Simulation summary

When a vacancy of Ge next to a vacancy of O in α-quartz GeO2 [P3121] (charge +1, spin 1/2, about C1 symmetry, nucleus: O with 2 Ge at 1.74 to 1.75 Å, 2.87 Å from the atom with the most spin) is calculated with r²SCAN on HSE06 geometries, the ¹⁷O quadrupole coupling constant is -7.27 MHz and the Voronoi spin population of the atom is 0.019 electrons.

When the reaction O-SiHMe(OEt)* + H2O → O-SiHMe(OH)* + EtOH (co-reactant's ligand exchange; following O-H* + SiHMe(OEt)2 → O-SiHMe(OEt)* + EtOH; the grafted Si is bonded to one O of the surface) on α-cristobalite SiO2(101) with 4.9 single silanols per nm² (1.63 nm² cell) is calculated with r²SCAN+rVV10 (remark: charges from the smooth valence density), the AIM charge of the reacting Si atom in the transition structure is 3.00 e.

When an O atom (neighbours Ga at 1.80 Å (which has 4 O), Ga at 1.89 Å (3 O), Zn at 1.93 Å (4 O); 2.68 Å from the defect) at interstitial H (charge -1; as H on metal; nearest metals Ga at 1.6 Å, Ga at 3.3 Å, Ga at 3.4 Å, Ga at 3.5 Å and Ga at 3.5 Å) in amorphous Ga-Zn oxide (Ga:Zn = 2:1) is calculated with DFT-r2SCAN (remark: such values missed their lab check; a learned potential made the glass; usually not the lowest form at this charge), the ¹⁷O quadrupole coupling C_Q (eQV_zz/h) is 5.81 MHz and the η$_Q$ is 0.38.

We ran rev-vdW-DF2//r²SCAN+rVV10 on the reaction O-Sn(iPr)(NMe2)2* + H2O → O-Sn(iPr)(NMe2)(OH)* + HNMe2 (co-reactant's ligand exchange; following O-H* + Sn(iPr)(NMe2)3 → O-Sn(iPr)(NMe2)2* + HNMe2; the grafted Sn is bonded to one O of the surface) on hydroxylated rutile SnO$_2$(110) with 4.7 terminal OH and 4.7 μ-OH per nm² (slab model with a 1.29 nm² lateral cell) (remark: r2SCAN+rVV10 missed its lab check on barriers; a lower path may exist; other bonds change too; sensitive to the slab's thickness) and found that its reverse barrier from the adsorbed products is 0.65 eV and its overall activation energy, largest rise from any state to a later one, with desorption included is 0.63 eV.

When an O vacancy with added H (charge +3; 0.9 Å into the amorphous HfO2 from the interface; nearest its centre are H at 0.0 Å, O at 1.0 Å and Se at 2.6 Å) in a stack of amorphous HfO2 on monolayer WSe2 is calculated with PBEsol on HSE06+D3(BJ) geometries (remark: atoms' shifts narrowly missed their lab check; one small model of the interface; includes a wider rearrangement of the stack; an unsure alignment; atoms move off their sites; the passivant doesn't stay bonded at the defect), the defect-induced initial-state O 1s core-level shift for one atom 4.0 Å from the defect center is 0.61 eV, the defect-induced initial-state O 1s core-level shift for one atom 4.2 Å from the defect center is 0.84 eV and the defect-induced initial-state Se 3d core-level shift for one atom 4.2 Å from the defect center is 0.28 eV.

When the reaction SiHCl(g) → SiHCl* (addition to dangling bonds; one Si atom bonds to the bare site) at a bare Si atom on 3C-SiC(001)-2×1 with the rest of the surface covered by H (next to an H-covered Si atom, in-plane cell area 1.52 nm²) is calculated with r²SCAN+rVV10 (remark: not checked against measurements), the reaction energy ΔE, separated reactants → product is -2.37 eV.

We ran DFT-r2SCAN on an O atom (bonded to 1 In and 2 Zn; to 2 In and 2 Zn without the defect; 2.03 Å from the defect) at an O vacancy (charge +2; the missing O was bonded to 2 In and 2 Zn; nearest metals In at 2.4 Å, In at 2.5 Å, Zn at 2.6 Å, Zn at 2.6 Å and Zn at 3.4 Å) in In-Zn-O in the amorphous phase (In:Zn at. ratio 1:5) (remark: such values missed their lab check; a learned potential made the glass) and found that its ¹⁷O quadrupole coupling C_Q (eQV_zz/h) is -3.06 MHz and its η$_Q$ is 0.41.

When the aqueous cleavage of the Ga-Sb bond of GaCl2(H2O)-SbH2 (a cluster model of GaSb) by H3PO4 (3 further explicit waters, etchant at 1 mol/L, a path on which the metal first binds the new group) is calculated with r²SCAN-D4/SMD//B3LYP-D4 (remark: this method missed its lab check; the metal has fewer neighbors than in many solids, so may react far more easily than its film; the metal may hold too few waters; ωB97M-V's barriers on metals are below measured ones), the Gibbs free energy of activation ΔG‡ at 25 °C for the greatest climb from the reactants or any previously reached minimum is 78.9 kJ/mol and the decadic logarithm of the Eyring–Polanyi rate per bond in s⁻¹ at 25 °C with etchant at 1 mol dm⁻³ is -1.0.

We ran LC-ωPBE-D3(BJ)/SMD//B3LYP-D4 on aqueous-phase Si–N bond scission by H$_3$PO$_4$ + H$_3$O⁺ in the SiCN model cluster Si(CH$_2$SiH$_3$)(OH)$_2$-NHSiH$_3$ (1 M pre-complexed etchant, +3 explicit H2O, associative route) (remark: this method missed its lab check; ωB97M-V's Si-N barriers are far below those from measured etch rates) and found that its Gibbs free energy of activation ΔG‡ at 25 °C for the greatest climb from the reactants or any previously reached minimum is 43.7 kJ/mol and its log₁₀(k$_{TST}$/s⁻¹) per bond (25 °C, [preassociated etchant] = 1 M) is 5.1.

We ran r²SCAN+rVV10 on a single Sn adatom on Pt(111) (unreacted with the surface) (remark: this method missed its lab check; the program warned about an electronic state) and found that its adatom binding energy E$_b$, free-atom reference (positive = bound) is 5.44 eV.

We ran DFT-PBEsol on the band of the antisymmetric Mo-O stretch of O bonded to La and Mo (2 modes per cell) at the reacting site after the step MoO2Cl2 → MoO2Cl* + Cl* on hexagonal-phase La$_2$O$_3$(0001), bare (computational cell 1.2 nm² in area) (remark: not checked against measurements; the product may have lower forms) and found that its infrared intensity per cell for polarization perpendicular to the surface is 0.8 km/mol.

We ran HISS on a Si vacancy decorated with 3 H atoms near the interface of Si$_2$N$_2$O on Si(001) (Si side of interface 1, d = 3.5 Å) (remark: one site in one model; an unsure charge correction; a broken-symmetry spin state; the same calculation in HSE06 missed its lab check) and found that its defect level (+2/+1) above E$_V$ of silicon is 0.28 eV.